DFT results

## VRh3 [P63/mmc]
PET-OMat-S (machine-learned potential) results
ΔEf: -0.39 eV/atom